First-principles data

Compound, Space group, Theory, Result
SrAc2S2H4, I4/mmm, PET-MAD-S 1.6+D3(BJ) (machine-learned potential), elastic constant C44 38.93 GPa; Poisson's ratio (Hill average) 0.209; longitudinal speed of sound in a polycrystal 4.425 km/s; transverse speed of sound in a polycrystal 2.684 km/s; elastic Debye temperature 332.1 K
TiSiC2, P3m1, MACE-MPA-0+D3(BJ) (machine-learned potential), elastic constant C44 71.28 GPa; Poisson's ratio (Hill average) 0.330; longitudinal speed of sound in a polycrystal 8.666 km/s; transverse speed of sound in a polycrystal 4.362 km/s; elastic Debye temperature 648.1 K
NaLiNb2Se4, P-3m1, PET-MAD-S 1.6 (machine-learned potential), elastic constant C44 41.70 GPa; Poisson's ratio (Hill average) 0.234; longitudinal speed of sound in a polycrystal 4.716 km/s; transverse speed of sound in a polycrystal 2.781 km/s; elastic Debye temperature 341.9 K
Hf2Zr3NbN6, P4mm, PET-OMat-S (machine-learned potential), elastic constant C44 91.35 GPa; Poisson's ratio (Hill average) 0.283
CoAg3Cu4, R3m, SevenNet-l3i5 (machine-learned potential), elastic constant C44 28.57 GPa; Poisson's ratio (Hill average) 0.374
KRhSe2, P-3m1, PET-MAD-S 1.6 (machine-learned potential), elastic constant C44 27.68 GPa; Poisson's ratio (Hill average) 0.276; longitudinal speed of sound in a polycrystal 4.317 km/s; transverse speed of sound in a polycrystal 2.402 km/s; elastic Debye temperature 279.8 K
Fe5Pt4, I4/mmm, EAM (force field), elastic constant C44 85.92 GPa; Poisson's ratio (Hill average) 0.383; longitudinal speed of sound in a polycrystal 4.048 km/s; transverse speed of sound in a polycrystal 1.761 km/s; elastic Debye temperature 254.8 K
Hf2TiAl3, P6_3/mmc, MACE-MPA-0 (machine-learned potential), elastic constant C44 76.46 GPa; Poisson's ratio (Hill average) 0.264; longitudinal speed of sound in a polycrystal 5.529 km/s; transverse speed of sound in a polycrystal 3.129 km/s; elastic Debye temperature 396.5 K
Pt2NiCu3, I4_1/amd, EAM (force field), elastic constant C44 84.59 GPa; Poisson's ratio (Hill average) 0.363; longitudinal speed of sound in a polycrystal 4.112 km/s; transverse speed of sound in a polycrystal 1.906 km/s; elastic Debye temperature 278.9 K
ZrNi5Al4, P4/mmm, PET-OMat-S (machine-learned potential), elastic constant C44 95.88 GPa; Poisson's ratio (Hill average) 0.338
IrPt3Sb8, R-3, PET-MAD-S 1.6 (machine-learned potential), elastic constant C44 61.09 GPa; Poisson's ratio (Hill average) 0.279
Na2Li2PbSb2, R-3m, PET-MAD-S 1.6+D3(BJ) (machine-learned potential), elastic constant C44 19.25 GPa; Poisson's ratio (Hill average) 0.223; longitudinal speed of sound in a polycrystal 3.427 km/s; transverse speed of sound in a polycrystal 2.047 km/s; elastic Debye temperature 231.2 K